r²SCAN predicts that orthorhombic FeCo₃Ni₂Zn₂N₂ (Fmmm) has an electronic DOS in a window of about ±0.4 eV centered on the Fermi energy of 0.421 states/eV per atom, a spin polarization ratio near the Fermi energy of -48.01 %, a highest Γ-point phonon frequency of the simulation cell of 682.1 1/cm and a maximum site-projected spin moment of 2.454 μB.
AM05 gives orthorhombic AgSn (Cmcm) an electronic DOS in a window of about ±0.2 eV centered on the Fermi energy of 0.378 states/eV per atom and a ⟨vF⟩ of 9.958 10⁵ m/s.